MgNiGa2 [#63] | r²SCAN | E_f: -0.34 eV atom⁻¹